Calculated properties

Compound, System, Theory, Remark, Minimum Al–O bond length [Å], Maximum bond distance r_max(Al–O) [Å]
hydroxylated α-Al2O3(0001) surface with 15.3 bridging OH groups per nm², "surface Al atom (bonded to 5 O; 1.4 Å below the adsorbate-free surface's top heavy atom; one of 2 alike) beside reacted TaBr5 (turned into Br5HOTa (with OH from the slab, with no bond to the surface)), at a coverage of 0.73/nm²", r2SCAN+rVV10, other products may be lower, 1.78, 1.91